formula & symmetry & case & method & result \\
\hline
orthorhombic nitrogen & #20 & external pressure of 3 GPa & optB88-vdW & lowest optical phonon at the zone centre (negative if imaginary) 60.38 cm⁻¹ \\
LiTlI2 & Cmcm & - & DFT-PBEsol & lowest optical phonon at the zone centre (negative if imaginary) -26.38 cm⁻¹; mean electronic relative permittivity 4.962; long-wavelength refractive index (mean over directions) 2.228 \\
trigonal Cd3Mg3Se2Te4 & #156 & biaxial ε∥ = +1%, (0001) plane & DFT-r2SCAN & lowest optical phonon at the zone centre (negative if imaginary) 21.20 cm⁻¹; mean electronic relative permittivity 5.855; long-wavelength refractive index (mean over directions) 2.420 \\
hexagonal ZnBaOTe & #186 & - & DFT-PBEsol & lowest optical phonon at the zone centre (negative if imaginary) 41.52 cm⁻¹; mean electronic relative permittivity 6.325; mean lattice thermal conductivity at 300 K 4.305 W/(m K); lattice thermal conductivity across the c axis at 300 K 5.409 W/(m K); lattice thermal conductivity along the c axis at 300 K 2.098 W/(m K); mean lattice thermal conductivity at 300 K with a single isotope of each element 4.362 W/(m K) \\
monoclinic AlBiS3 & #11 & - & DFT-r2SCAN & lowest optical phonon at the zone centre (negative if imaginary) 43.36 cm⁻¹; mean lattice thermal conductivity at 300 K 3.347 W/(m K); mean lattice thermal conductivity at 300 K with a single isotope of each element 3.356 W/(m K) \\
TaPt2S3Se3 & P3m1 & -2.4% uniaxial strain along [1-100], other dimensions held & rVV10 & lowest optical phonon at the zone centre (negative if imaginary) 22.97 cm⁻¹ \\
rhombohedral indium monoselenide & - & uniaxial strain ∥ [1-100]: -3%, transverse dimensions constant & rVV10 & lowest optical phonon at the zone centre (negative if imaginary) 37.81 cm⁻¹ \\
cubic titanium(IV) sulfide & #227 & -2.25% biaxial strain parallel to (110), zero out-of-plane strain & PET-MAD-S 1.6+D3(BJ) (machine-learned potential) & lowest optical phonon at the zone centre (negative if imaginary) 115.3 cm⁻¹ \\